Computed values

Ge1 S1 Se3 Zr1 (Cmc2₁) by HSE03 → calculated smallest direct gap 1.271 eV
Ag1 O4 P1 Zn1 (I4̄) by PBEsol → calculated smallest direct gap 2.257 eV